Calculated properties

Crystal  Space group  System  Theory  Remark  Result
interstitial H in amorphous Ga-Zn oxide (Ga:Zn = 2:1)  -  168-atom sample no. 1, Fermi level at the conduction band minimum, against ½H2  r2SCAN  a learned potential made the glass; the activation energy is too high, to judge by measurements  E_f + Em (lowest formation energy, long-range migration barrier), q = +1 0.78 eV
gaseous GeH3(hmds)  -  name: (bis(trimethylsilyl)amino)germane  binary-encounter-Bethe (BEB) theory on Hartree-Fock orbitals with an ωB97M-V threshold  this method missed its lab check  maximum total electron-impact ionization cross section 29.4 Å²
gaseous Sc(SMe)3⁻  -  doublet, anion of: tris(methanethiolato)scandium  ωB97X-D3(BJ)  -  Hirshfeld charge q(Sc) 0.15 e; Hirshfeld charge on each methanethiolato ligand -0.38 e; Sc Hirshfeld spin population 0.92; Hirshfeld spin population on each methanethiolato ligand 0.02
alpha-GaN  -  vacancy–Ge defect pair (V_Ga–Ge_Ga), net magnetization 1 μB (q = -1), 0 μB (q = -2)  DD-r2SCAN  such values missed their lab check  vertical photoluminescence energy for electron capture at charge -1 0.83 eV; vertical photoionization energy for electron emission from charge state -2 2.13 eV; classical (Franck-Condon) emission energy for radiative hole capture at charge -2 1.56 eV; vertical photoionisation energy for hole release from charge state -1 2.86 eV
thermal ALD of Ir on Ir(211) from Ir(EtCp)(chd), then H2O  -  doses: 10 Pa for 2 s then 100 Pa for 10 s, with 5 s purges, chd: 1,3-cyclohexadiene  a mean-field microkinetic model on optB88-vdW//rev-vdW-DF2 (worse than guessing on published processes)  this model missed its lab check; every site acts as a step edge in the model; the precursor already loosens a ligand as it lands; the model has no sink for the precursor's carbon, so any that stays limits growth; no growth of Ir; that may be false, as this functional puts deposition too far uphill; not yet steady; a gap in growth may be false, as a full layer can jam in the model  net Ir GPC at 300 °C 0.096 atoms/nm²
NiSi  Pnma  (100) surface, MnP-type structure, axes b < a < c, 15.3 Å slab, with a stepped cut in a cell of 6.49 × 6.49 Å at 118°, on one of the slab's two faces, for the Si atom 0.73 Å below the outermost atom  r2SCAN  may depend on the slab's thickness  partial charge from Bader analysis 0.32 e; shortest Si-Ni interatomic distance 2.207 Å
reaction Ru(Me-amd)2(CO)2* → Ru(Me-amd)(CO)2* + Me-amd* on Ru(10-15) precovered with 5.9 Si per nm²  -  1.69 nm² cell, Me-amd: N,N'-dimethylacetamidinate  RPBE//rev-vdW-DF2  -  transition-state energy relative to the gas-phase reactant 0.06 eV; transition-state destabilization relative to the clean surface, both energies referenced to the gas (positive = less stable) 1.90 eV
wurtzite ZnO  #186  N–Ag defect pair (N_O–Ag_Zn), charge +2, spin 1, about Cs symmetry, nucleus: O with 4 Zn at 1.91 to 2.06 Å, 4.68 Å from the atom with the most spin  r2SCAN on HSE06 geometries  -  net unpaired spin inside the atomic Voronoi polyhedron -0.009 electrons
diamond cubic Si  #227  Zn–Sb defect pair (Zn_Si–Sb_Si), net magnetization 1 μB (q = 0), 0 μB (q = -1)  DD-r2SCAN  such values missed their lab check  0 K emission peak width (FWHM) for capture of a CBM electron by the 0 charge state 0.14 eV
cassiterite (SnO2)  -  Zn–Zn defect pair (Zn_Sn–Zn_Sn), charge -3, spin 1/2, about Cs symmetry, nucleus: Zn with 6 O at 2.01 to 2.15 Å, part of the defect, 2.15 Å from the atom with the most spin  HSE06  the isotropic part lacks core polarization  principal component of A(⁶⁷Zn) with the smallest absolute value -7.92 MHz; intermediate-magnitude principal value of the ⁶⁷Zn hyperfine tensor -8.07 MHz; zinc-67 hyperfine interaction along the principal axis of strongest coupling -9.30 MHz
clean Co(0001) surface  -  surface Co atom (bonded to H and 9 Co, and to C of the adsorbate; level with the adsorbate-free surface's top heavy atom) beside intact adsorbed CoCp2, surface coverage 1.19 nm⁻²  r2SCAN ΔSCF on r2SCAN+rVV10 geometries  its lab check passed, but had no case like this; partly dissociated, with a bond stretched by over 18%; at best metastable, as a reacted form is lower; about the mean of a spin-split line  ΔBE(Co 2p3/2) vs. the substrate peak -0.08 eV; initial-state component of the Co 2p3/2 binding energy shift with respect to the substrate line -0.14 eV; core-hole screening contribution to the Co 2p3/2 BE shift relative to the substrate signal 0.06 eV
hydroxylated bixbyite Y2O3(111), with 3.1 bridging OH per nm², after replacing 1.0 OH per nm² by Br  -  reaction OH(surface) + 1/2 Br2(g) → Br(surface) + 1/2 O2(g) + 1/2 H2(g), 1.94 nm² cell  r2SCAN+rVV10  not checked against measurements  average ΔE of reaction over the coverage range from zero to the present coverage 0.74 eV
monoclinic HfO2  -  Sc–Mg defect pair (Sc_Hf–Mg_Hf), charge 0, spin 1/2, about C1 symmetry, nucleus: Sc with 7 O at 2.10 to 2.28 Å, part of the defect, 2.28 Å from the atom with the most spin  HSE06  -  net unpaired spin inside the atomic Voronoi polyhedron -0.004 electrons; integrated d spin density inside the atomic PAW sphere -0.004 electrons
4H-SiC  #186  Ti–Be defect pair (Ti_Si–Be_Si), hk configuration on Si sites, total magnetic moment 1 μ_B for q = -1 and 0 μ_B for q = -2  HSE06  -  generalised configuration coordinate offset ΔQ between the -1 and -2 charge states 1.12 amu^½ Å; maximum atomic displacement between charge states -1 and -2 0.23 Å
HBr on clean tetragonal SrTiO3(001) with an outermost SrO layer  -  associative (non-dissociative) adsorption at 0.83 nm⁻²  HSE06-D3//r2SCAN+rVV10  not checked against measurements; the real surface's reconstruction is left out; at best metastable, as a reacted form is lower in r2SCAN+rVV10  E_ads (negative for stable adsorption) -0.50 eV
Ni(iPr-amd)2* -> Ni(CH3CH(CH2)NC(CH3)NCH(CH3)CH3)(iPr-amd)* + H* on NiAl(110) (Al/Ni termination) precovered with 4.9 C2H5 per nm²  -  1.64 nm² cell, iPr-amd: N,N'-diisopropylacetamidinate  harmonic transition-state theory on RPBE//rev-vdW-DF2  the barrier may be too high, as the path starts above the reactants' lowest state; may be too fast, as any rise to the separated fragments isn't counted  log10 of the reactive sticking coefficient at 300 °C, neglecting site blocking by the layer -42.5
AlN(0001) surface with three F atoms per four surface Al atoms  -  Ti atom (bonded to 4 Cl, and to 2 F of the surface) of intact adsorbed TiCl4, surface coverage 1.00 nm⁻²  r2SCAN on r2SCAN+rVV10 geometries  the slab has an unscreened polarization field; a bond of the surface opens; less sure, as electrons probably drifted into a level that the hole pulls down  atoms-in-molecules (AIM) charge on Ti with the core vacancy present and its charge counted 1.86 e; Bader electrons gained by the adsorbate upon core-hole creation (overestimates the charge transfer) 0.32
aqueous cleavage of the Si-H bond of Si(OSiH3)2(SiH3)-H (a cluster model of silicon's native oxide) by acid hydrolysis with H3O⁺  -  3 additional explicit water molecules, 1 M etchant, direct pathway without adduct formation  r2SCAN-D4/SMD//B3LYP-D4  this method missed its lab check; probably too high, as the hydronium must stay beside the bond  G(reactant complex) − G(separated reactants) at 25 °C 42.0 kJ/mol; free energy barrier measured from the isolated reactants at 25 °C for forming Si–O and breaking Si–H with 3 H transfers 105.0 kJ/mol; ΔGPC relative to isolated reactants (T = 25 °C) -49.6 kJ/mol
tetragonal ordered In0.5Al0.5P  #115  substitutional Ta on the In site (Ta_In)  HSE06  -  nearest-neighbour Ta–P distance, charge state -1 2.45 Å; off-centre displacement of the Ta atom at charge -1 0.02 Å
tetragonal Ru2Al3  #139  freestanding 1.09 nm thick membrane with (110) surface orientation, made, conduction along [1-10] at 300 K, 5 atomic planes thick  PBEsol on rescaled r2SCAN geometries  not checked against measurements  conductance per unit width in the ballistic limit (Fermi energy shifted by -0.2 eV) 7.36 G₀/nm; conductance per unit width in the ballistic limit (Fermi energy shifted by -0.1 eV) 6.16 G₀/nm; conductance per unit width in the ballistic limit (Fermi energy shifted by +0.1 eV) 5.70 G₀/nm; conductance per unit width in the ballistic limit (Fermi energy shifted by +0.2 eV) 4.94 G₀/nm
rutile GeO2  -  substitutional Zn on the Ge site (Zn_Ge), charge -1, spin 1/2, about D2h symmetry, nucleus: Ge with 6 O at 1.87 to 1.91 Å, 5.74 Å from the atom with the most spin, mean of 2 alike  r2SCAN on HSE06 geometries  -  nuclear quadrupole coupling constant CQ of ⁷³Ge 17.0 MHz; net unpaired spin inside the atomic Voronoi polyhedron 0.000 electrons
Mg-Ta co-doped m-HfO2 (P21/c), 3.12 cat% Mg and 6.25 cat% Ta  -  zero stress, one Hf29Ta2MgO64 special quasirandom structure (SQS)  LDA  not checked against measurements  relative energy with respect to the ferroelectric Pca2_1 phase -48.4 meV per formula unit
amorphous indium gallium zinc oxide with an atomic ratio of In:Ga:Zn = 1:3:6  -  O atom (of a hydroxyl; neighbours Ga at 2.00 Å (which has 5 O), Zn at 2.10 Å (4 O), Zn at 2.15 Å (3 O); H at 0.987 Å; 0.99 Å from the defect) at interstitial H (charge -1; as a hydroxyl; nearest metals Zn at 2.6 Å, Zn at 2.6 Å, Zn at 2.6 Å, Ga at 2.6 Å and Zn at 2.8 Å)  r2SCAN  not checked against measurements; a learned potential made the glass; it may ionize in a larger cell; metals trap two of the electrons, and in HSE06 such forms are almost never as stable as charge +1; includes a lasting rearrangement of the glass; without the cell's charged background, about 0.2 eV higher per unit of positive charge; with the core hole its sign may differ  initial-state ΔBE(O 1s) vs. the O mean in the defect-free film 0.39 eV; initial-state O 1s core-level binding energy shift relative to the same atom in the defect-free structure 0.55 eV
orthorhombic MoN  #62  He_i migration, rate-limiting transition state for 3D diffusion, He with 2 N and 2 Mo neighbors  r2SCAN  -  energy ħω of the lower of the two He modes transverse to the diffusion path (frozen lattice) 124 meV; upper local-mode energy ħω_⊥ of helium transverse to the path (frozen host) 142 meV